{"compound": "Hf(CH₂)* on Si-terminated HfSi(210) (cell axes b < c < a)", "method": "r2SCAN+rVV10//rev-vdW-DF2", "remark": "the same calculation in rev-vdW-DF2 missed its lab check", "formation energy (against Hf(s), CH4(g) and H2(g)) [eV]": 1.82}
{"compound": "unmodified NiAl (110) surface", "system": "ordered monolayer of the carboxylic acid C11H5F17O2 (R-COOH → RCOO* + ½ H2, R = 1H,1H,2H,2H-perfluorodecyl), Γ = 2.47 molecules nm⁻², 2/cell", "method": "rev-vdW-DF2", "number of gauche bonds in the tails [per cell]": 0, "mean number of bonds to the surface [per molecule]": 2, "mean bond length from the molecule's O to the surface's Al [Å]": 1.90}
{"compound": "B on Si's site near the interface of SiO2 on Si(001) (model 2)", "system": "in the silicon, 2.8 Å away from interface 1", "method": "HISS", "remark": "one site in one model; shallow levels aren't counted; includes a wider rearrangement of the stack", "stable charge across the gap of Si [e]": -1}
{"compound": "HfO₂ (hafnium oxide)", "space_group": "Pca2₁", "system": "lanthanum replacing hafnium, charge +1, spin 1, about C1 symmetry, nucleus: O with 3 Hf at 2.13 to 2.24 Å and 1 O at 2.29 Å, with the most spin", "method": "r2SCAN on HSE06 geometries", "remark": "a lower, rearranged state exists; the defect's images may have set the spin's place; the electron may be partly the host's own; in a test radical the isotropic part was over 25% off the all-electron value", "isotropic ¹⁷O hyperfine coupling a [MHz]": -40.1, "axial ¹⁷O hyperfine coupling b (A∥ = a + 2b) [MHz]": -41.6}
{"compound": "reaction Ru(Me-amd)2(CO)2* → Ru(Me-amd)(CO)2* + Me-amd* on Ru(10-15) precovered with 17.7 Si per nm²", "system": "1.69 nm² cell, Me-amd: N,N'-dimethylacetamidinate", "method": "optB88-vdW//rev-vdW-DF2", "remark": "this method puts whole depositions too far uphill; the surface itself rearranges; the layer rearranges into a lower form than its reference; the layer is metastable", "reaction energy (each species adsorbed separately) [eV]": -2.64}
{"compound": "Y on Mo's site in amorphous MoN", "system": "mean over sites", "method": "PBEsol on r2SCAN geometries", "remark": "not checked against measurements; a learned potential made the glass; other atoms move most in some hops; some hops don't start from their lowest state; the glass settled further at some sites; sites were chosen for an easy hop of the host's atom", "barrier to hop into a neighbouring Mo vacancy [eV]": 0.57}
{"compound": "zinc blende silicon carbide", "system": "native silicon interstitial, total magnetic moment 1 μB for q = +1 and 0 μB for q = 0", "method": "HISS", "remark": "one charge is never the lowest (negative U); such barriers missed their lab check, and real ones can be far lower", "classical capture barrier from the configuration-coordinate curves (electron capture at charge +1) [eV]": 0.28, "Marcus capture barrier (electron capture at charge +1) [eV]": 0.18, "Marcus capture barrier (hole capture at charge 0) [eV]": 1.73}
{"compound": "bixbyite indium oxide", "space_group": "Ia3̄", "system": "selenium replacing oxygen, total magnetic moment 1 μB for q = +1 and 0 μB for q = 0", "method": "HISS", "remark": "one charge is never the lowest (negative U); the host also self-traps holes; such values missed their lab check", "emission width at 0 K (hole capture at charge 0) [eV]": 0.36}
{"compound": "TiSi₂ (titanium disilicide)", "space_group": "P6₂22", "system": "C40 structure, uniaxial tension along [21̄1̄0], all other stress components relaxed", "method": "r²SCAN", "transverse strain (along [0001], at 15% tensile strain) [%]": -1.8, "transverse strain (along [0001], at 17.5% tensile strain) [%]": -2.3}
{"compound": "CoF₂(110) facet", "system": "reaction Co* + F* + SiCl4(g) → CoCl* + SiFCl3(g) at a top Co atom (originally bonded to 5 F), 1.25 nm² surface cell", "method": "rev-vdW-DF2//r2SCAN+rVV10", "remark": "not checked against measurements; its electronic state is in doubt", "reaction energy of the ligand's uptake [eV]": -0.96}
{"compound": "H interstitial in amorphous In-Sc-O (In:Sc = 5:1)", "method": "HSE", "remark": "a learned potential made the glass; not checked against measurements; only 4 of 12 sites gave a value; in r2SCAN it would probably ionise first at most sites", "standard deviation over sites of the lowest single-hop barrier (charge -1, from H on metal to a hydroxyl) [eV]": 0.28}
{"compound": "reaction of MoO₂(NH₂)Cl with NH₃ to form MoO₂(NH₂)₂ and HCl in the gas phase", "method": "PBE0-D3(BJ)//ωB97X-D3(BJ)", "remark": "the same calculation in ωB97M-V missed its lab check on activation energies; the saddle lies below the separated products", "activation enthalpy at 298 K (from separated reactants, singlet path) [kJ/mol]": 45.9}
{"compound": "Ti", "space_group": "P63/mmc", "system": "N migration by the interstitial mechanism, in the fastest direction, within the (001) plane, under 1 bar of N2, as if the solution stayed dilute and no compound formed", "method": "r2SCAN+rVV10 + harmonic transition-state theory on rescaled r2SCAN geometries and vibrations", "remark": "the same calculation in r2SCAN missed its lab check on diffusivities; beyond the dilute limit, so only a formal value", "log10 of the permeability in atoms/(m s) (100 °C)": 43.8, "log10 of the permeability in atoms/(m s) (400 °C)": 32.6, "log10 of the permeability in atoms/(m s) (800 °C)": 27.5}
{"compound": "(2×1)-reconstructed Si(100) surface with each dimer atom capped by a single Cl", "system": "etch step (*Si)2(*SiCl)Si• + Cl2(g) → (*Si)2(*SiCl)SiCl + Cl(g) (the dangling bond taking Cl from Cl2), 1.18 nm² surface cell", "method": "r2SCAN+rVV10", "remark": "its k-points omit Γ, so the gap may be too wide", "lowest unoccupied level of the slab (after the step, with any gaseous product gone, relative to vacuum) [eV]": -4.71}
{"compound": "Zn_4 adsorbed on TMS-functionalized α-cristobalite SiO₂(101) (2.4 O-TMS and 2.4 OH groups per nm²)", "system": "lowest-energy geometry found, no chemical reaction with the support", "method": "rev-vdW-DF2", "remark": "the same calculation in r2SCAN+rVV10 missed its lab check", "energy per atom relative to the bulk metal [eV]": 0.86, "binding energy per atom against free atoms (positive if bound) [eV]": 0.24, "energy to split into adsorbed clusters of 2 and 2 atoms [eV]": 0.44}
{"compound": "amorphous indium zinc oxide with an atomic In:Zn ratio of 2:1", "system": "O atom (neighbours Zn at 1.91 Å (which has 5 O), Zn at 1.92 Å (4 O), In at 2.24 Å (4 O); 3.1 Å from the defect) at an O vacancy (charge 0; the missing O was bonded to 3 In; nearest metals In at 1.3 Å, In at 1.7 Å, In at 3.4 Å, Zn at 3.5 Å and In at 3.5 Å)", "method": "LAK on r2SCAN geometries", "remark": "such values missed their lab check; a learned potential made the glass; the structure isn't a minimum in HSE06; it may ionize in a larger cell; includes a lasting rearrangement of the glass", "quadrupole coupling C_Q of ¹⁷O [MHz]": 2.29, "field-gradient asymmetry η": 0.36}
{"compound": "Si₂₈B₆P₄O₇₅ model of BPSG with three B and two P for every 14 Si", "system": "reaction P-O + HCl → P-Cl + H-O of one molecule with one P-O bond, at one 1.58 Å bond selected for low product energy, attacked P coordinated by 4 O, leaving O by 1 P and 1 Si, P–O–Si angle 122°", "method": "PBE0-D3(BJ) on r2SCAN+rVV10 geometries", "remark": "the glass is a bond-switching model", "computed gap of the cell at Γ (before the molecule comes) [eV]": 7.63}
{"compound": "amorphous In-Ga-Zn oxide (In:Ga:Zn = 5:1:3)", "system": "In atom (bonded to 6 O at 2.11 to 2.30 Å), defect-free, quenched sample 6", "method": "HSE06 on r2SCAN geometries", "remark": "such values missed their lab check, which had only other elements; a learned potential made the glass", "quadrupole coupling C_Q of ¹¹⁵In [MHz]": 180}
{"compound": "beta-Ga2O3", "space_group": "C2/m", "system": "Sn on Ga's site next to a vacancy of Ga, charge 0, spin 1, on the Ga site with 4 O at a mean 1.84 Å and the Ga site with 4 O at a mean 1.84 Å, about C2h symmetry, nucleus: Ga with 6 O at 1.92 to 2.08 Å, 1.98 Å from the atom with the most spin, mean of 4 alike", "method": "PBEsol on HSE06 geometries", "remark": "the isotropic part lacks core polarization", "isotropic ⁶⁹Ga hyperfine coupling a [MHz]": -46.8, "axial ⁶⁹Ga hyperfine coupling b (A∥ = a + 2b) [MHz]": -0.17}
{"compound": "reactant adduct in the vapor-phase ligand-exchange step W(CH₃)₆ + AlCl₃ → W(CH₃)₅Cl + Al(CH₃)Cl₂", "system": "spin singlet", "method": "ωB97X-D3(BJ)", "entropy at 298 K and 1 bar relative to the separated reactants [J/(mol K)]": -156.7, "total Hirshfeld charge on the first reactant's atoms [e]": 0.32}
{"compound": "atomic Cl adsorbed on Si-terminated MnP-type RhSi(011) (axes b < a < c) precovered with 12.6 Si per nm²", "system": "surface cell area 1.58 nm²", "method": "r2SCAN+rVV10//rev-vdW-DF2", "remark": "the same calculation in rev-vdW-DF2 missed its lab check on clean surfaces; the surface itself rearranges; the search may have missed a lower arrangement of the layer", "adsorption energy (negative if bound) [eV]": -3.56, "change in adsorption energy from the clean surface (positive if weaker) [eV]": 0.17}
{"compound": "pristine Mo(110) slab", "system": "band of the C-H stretch of CH2 bonded to three Mo (the higher in wavenumber of 2 such; one mode per cell) at the reacting site after the step Me* → CH2* + H* (earlier: Me is adsorbed alone), cell area 1.1 nm²", "method": "r2SCAN+rVV10", "remark": "the product may have lower forms", "mean length of the stretching bonds [Å]": 1.098, "Cartesian force constant between the bond's two atoms (along the bond) [eV/Å²]": 30.2}
{"compound": "amorphous indium gallium zinc oxide with an atomic ratio of In:Ga:Zn = 1:1:4", "system": "O atom (bonded to 1 Ga and 3 Zn at 1.82 to 2.08 Å), quenched sample no. 5, free of defects", "method": "r²SCAN", "remark": "such values missed their lab check; a learned potential made the glass", "quadrupole coupling C_Q of ¹⁷O [MHz]": -2.53, "field-gradient asymmetry η": 0.50}
{"compound": "atomic Cl adsorbed on Si-terminated NbSi2(10-12) precovered with 9.1 Cl per nm²", "system": "1.53 nm² cell", "method": "rev-vdW-DF2", "remark": "this method missed its lab check on clean surfaces; the surface itself rearranges; the layer rearranges into a higher form than its reference, and a lower one may exist; the layer has a lower arrangement that the search missed; the search may have missed a lower arrangement of the layer; may include a further rebuilding of the surface", "adsorption energy (negative if bound) [eV]": -3.34, "change in adsorption energy from the clean surface (positive if weaker) [eV]": 0.39}
{"compound": "BN", "space_group": "F-43m", "system": "Co on B's site, charge 0, spin 1, about Cs symmetry, nucleus: N with 3 B at 1.51 to 1.55 Å and 1 Co at 1.78 Å, 1.78 Å from the atom with the most spin, mean of 2 alike", "method": "DD-PBE0 on HSE06 geometries", "isotropic ¹⁴N hyperfine coupling a [MHz]": 2.92, "axial ¹⁴N hyperfine coupling b (A∥ = a + 2b) [MHz]": 2.19, "quadrupole coupling eQVzz/h of ¹⁴N [MHz]": -0.93, "net spin on the atom (in its Voronoi cell) [electrons]": 0.064}
{"compound": "substitutional Mo on the Si site at the Si-terminated CoSi₂(111)/β-Si₃N₄(0001) coincidence interface", "system": "most open Si site, solute density 1/0.49 nm⁻², coincidence cell 4:1, twist 0°, ε(Si₃N₄) = -1.2%, -1.2%", "method": "r²SCAN", "remark": "not checked against measurements; an idealized interface, with no sites tried inside the Si3N4; depends on the coverage, as the cell is narrow", "segregation energy from a substitutional site in bulk CoSi2 (negative if bound) [eV]": -0.15}
{"compound": "β-Si3N4(0001) with 6.0 NH2 and 6.0 NH per nm²", "system": "band of the bend of CH bonded to two C and Ru (mixed with the C-C stretch of CH bonded to two C and Ru; the 3rd highest in wavenumber of 4 such; 3 modes per cell) at the reacting site after the step N-H* + Ru(EtCp)(dmpd) → N-Ru(EtCp)* + Hdmpd (dmpd = 2,4-dimethylpentadienyl), 1.5 nm² cell", "method": "r2SCAN+rVV10", "remark": "such values missed their lab check in r2SCAN+rVV10; the product may have lower forms", "harmonic wavenumber of the band's lowest mode [cm-1]": 1020, "harmonic wavenumber of the band's highest mode [cm-1]": 1061}
{"compound": "wurtzite GaN", "space_group": "P63mc", "system": "Re on Ga's site, charge +3, spin 1/2, about Cs symmetry, nucleus: Ga with 4 N at 1.91 to 2.09 Å, 3.29 Å from the atom with the most spin", "method": "HSE", "remark": "the isotropic part lacks core polarization", "principal ⁶⁹Ga hyperfine value (smallest in size) [MHz]": 5.24, "principal ⁶⁹Ga hyperfine value (middle in size) [MHz]": 6.20, "principal ⁶⁹Ga hyperfine value (largest in size) [MHz]": 7.24}
{"compound": "monoclinic ZrO2", "space_group": "P21/c", "system": "Ta on Zr's site next to Y on Zr's site, charge -1, spin 1/2, about C1 symmetry, nucleus: Zr with 7 O at 2.01 to 2.31 Å, 3.93 Å from the atom with the most spin", "method": "r2SCAN on HSE06 geometries", "remark": "not checked against measurements", "quadrupole coupling eQVzz/h of ⁹¹Zr [MHz]": -28.3}
{"compound": "the aqueous cleavage of the Si-N bond of Si(OH)2-NH in the ring Si(OH)2NH(SiH2NH) (a cluster model of silicon nitride) by HF", "system": "3 further explicit waters, etchant at 1 mol/L, direct path with no adduct", "method": "DLPNO-CCSD(T)/CBS//B3LYP-D4 plus ωB97M-V/SMD solvation", "remark": "this method missed its lab check; ωB97M-V's Si-N barriers are far below those from measured etch rates", "Gibbs energy barrier at 25 °C (largest rise from the reactants or any minimum reached first) [kJ/mol]": 28.6, "log10 of the Eyring rate per bond in s⁻¹ (25 °C, 1 mol/L of etchant)": 7.8}
{"compound": "InP (indium phosphide)", "space_group": "F4̄3m", "system": "substitutional Ga on the In site at the P-core 30° Shockley partial, Burgers vector 1/6⟨112⟩, line along ⟨110⟩, glide plane (111), core structure: glide set, with its core atoms paired along the line, one defect per 16.7 Å of line", "method": "HSE06 on r2SCAN geometries", "remark": "not checked against measurements", "most stable charge state (at the core, Fermi level at mid-gap) [e]": 0.00, "most stable charge state (in the bulk, Fermi level at mid-gap) [e]": 0.00}
{"compound": "ScF₃ (100) facet at its site of sixfold coordination", "system": "ligand transfer F* + TiCl4 → Cl* + TiFCl3, which hands Cl to a top Sc atom (originally bonded to 6 F), 1.62 nm² surface cell", "method": "HSE06-D3(BJ)//r2SCAN+rVV10", "remark": "r2SCAN+rVV10 missed its lab check on barriers; a higher saddle may lie on the way; a lower path may exist", "activation barrier (from the adsorbed state) [eV]": 0.74, "transition-state energy (relative to the separated reactants) [eV]": -0.87, "reverse barrier (from the adsorbed products) [eV]": 0.03}